{"formula": "tetragonal MoInO4", "sg": "I41md", "xc": "DFT-PBEsol", "cell volume per atom [Å3/atom]": 12.0}